Simulation summary

[SevenNet-0 (machine-learned potential)] intermetallic Mn3FeIr12 in Im-3m: elastic Debye temperature = 271.2 K